Within HSE06, Pb substituting for In in MnPd6In in P4/mmm (1 in 4) is found to have a substitutional energy of 0.6 eV.